formula & space group & functional & result \\
\hline
ZnTi$_4$N$_3$ & P6$_3$/mmc, hexagonal & r²SCAN & wavelength of the reflectance dip 740 nm; dip reflectivity R$_{dip}$ 56 % \\
NaTl$_2$PaS$_4$ & P2/m, monoclinic & r²SCAN+rVV10 & mean Na Bader volume 9.0 Å3; mean Tl Bader volume 29.8 Å3; mean Pa Bader volume 19.0 Å3; mean S Bader volume 29.9 Å3 \\
KCoAu$_3$(CN)$_6$ & P312, trigonal & r²SCAN & m$_e$* (DOS) 3.8 mₑ; CB effective density of states at 300 K 1.9e+20 per cm³; separation between the lowest conduction band and the next one of the same spin 0.79 eV; energy offset to the CBM of the other spin channel 0.68 eV; hole mass 3.7 mₑ; hole DOS effective mass 3.6 mₑ \\
Ti$_2$Co$_2$In & Cmmm, orthorhombic & r²SCAN & magnitude of e²qQ/h at the Co site 64.4 MHz; maximum cobalt nuclear quadrupole resonance (NQR) frequency 13.7 MHz; EFG V$_{zz}$ (In) -20.8 ×10²¹ V/m²; EFG asymmetry parameter η at the In site 0.23; magnitude of e²qQ/h at the In site 388 MHz; maximum indium nuclear quadrupole resonance (NQR) frequency 64.3 MHz \\
C$_{16}$H$_{12}$BrFO$_2$S & P-1, triclinic & r²SCAN+rVV10 & effective electron mass at 9° to the b* axis 2.7 mₑ; effective mass of electrons at an angle of 3° to the crystallographic a axis 13 mₑ \\
C$_{20}$H$_{24}$Cl$_2$N$_8$Ru & I4, tetragonal & r²SCAN+rVV10 & m$_e$* (DOS) 10 mₑ; CB effective density of states at 300 K 8.4e+20 per cm³; ΔE to next CB 0.01 eV; hole mass 29 mₑ; hole DOS effective mass 20 mₑ; effective density of states in the valence band at 300 K 2.3e+21 per cm³ \\
Hf2Zr4C3P3 & C2/c & r²SCAN & mean Hf Bader volume 12.4 Å3; mean Zr Bader volume 12.5 Å3; mean C Bader volume 15.5 Å3; mean P Bader volume 22.1 Å3 \\
FeZrTe & F-43m & r²SCAN & calculated lowest direct bandgap including spin-orbit interaction 1.92 eV \\
Cs$_3$Ag$_2$Br$_6$ & I4/mmm, tetragonal & r²SCAN+rVV10 & average volume per atom 36 Å3/atom \\
Y5Rh2Pt2 & Cmce & r²SCAN & Rh–Rh nearest-neighbor distance 2.70 Å; distance between the nearest yttrium and platinum atoms 2.90 Å; distance between the nearest yttrium and rhodium atoms 2.91 Å \\
Ga$_6$Ge$_5$ & R-3c, rhombohedral & r²SCAN & 4s-projected local density of states at the Fermi level per eV per gallium atom 0.00; 4p-projected local density of states at the Fermi level per eV per gallium atom 0.002; 4s-projected local density of states at the Fermi level per eV per germanium atom 0.00; 4p-projected local density of states at the Fermi level per eV per germanium atom 0.004 \\
CsMgGaBr$_4$ & P2$_1$/m, monoclinic & r²SCAN+rVV10 & calculated band gap 3.4 eV \\
Ba2Pt5Si & I4mm & r²SCAN & Drude plasma energy ħΩ_p 4.22 eV; rms Fermi velocity ⟨v_F²⟩^(1/2) 6.84 ×10⁵ m/s; ρ$_{0λ}$ product 19.9 ×10⁻¹⁶ Ω m²; lowest free-carrier plasma energy 2.24 eV; ω$_p$,max 4.93 eV; resistivity–mean free path product along the best axis 14.9 ×10⁻¹⁶ Ω m² \\
Ca$_3$Ir$_4$Si$_4$ & I-43m, cubic & r²SCAN & average Bader charge of Ca 1.42 e; average Bader charge of Ir -2.01 e; average Bader charge of Si 0.94 e \\
K$_2$YbP$_4$O$_{12}$ & I-4, tetragonal & r²SCAN & EFG V$_{zz}$ (K) -2.52 ×10²¹ V/m²; EFG asymmetry parameter η at the K site 0.06; magnitude of e²qQ/h at the K site 3.68 MHz; maximum potassium nuclear quadrupole resonance (NQR) frequency 1.84 MHz; EFG V$_{zz}$ (P) -8.14 ×10²¹ V/m²; EFG asymmetry parameter η at the P site 0.59 \\
Y2AlSi & Pmc21 & r²SCAN & elastic modulus c$_{44}$ 50.6 GPa; elastic modulus c$_{55}$ 78.1 GPa; elastic modulus c$_{66}$ 56.3 GPa \\